Calculated properties

Compound & Space group & System & Functional & Remark & Directionally averaged hole effective mass (harmonic mean) [m₀] & measured \\
\hline
In3GaSe2S2 & P3m1 & - & PBEsol+D3(BJ) & - & 0.167 & - \\
lonsdaleite (C) & P63/mmc & +1% biaxial strain in the (0001) plane & DFT-LDA & - & 0.455 & unstrained C (diamond, Fd-3m): hole mass 0.75 m_e (300 K, density-of-states) \\
BaCaHfZrO6 & Pmmm & - & DFT (PBE) & doubtful & 1.268 & - \\
Cd4HgZnS6 & Cm & 4 GPa & GLLB-SC & - & 0.360 & - \\